Calculated properties

When the (100) surface of HfNi8 (I4/mmm) (7.6 Å film) is calculated with DFT-HSE06, the calculated band gap is 0.00 eV. We ran HISS on the (010) surface of MgCdSSe (Cm) (8.3 Å film) and found that its calculated band gap is 3.64 eV.